crystal, space group, case, functional, thermopower S with 1e+18 carriers/cm³ at 600 K [uV/K], thermopower S with 1e+19 carriers/cm³ at 600 K [uV/K], thermopower S with 1e+20 carriers/cm³ at 600 K [uV/K], thermopower S with 1e+21 carriers/cm³ at 600 K [uV/K]
monoclinic Mg2TeSe, "Cm, monoclinic", holes, HSE06+SOC, 660, 462, 265, 74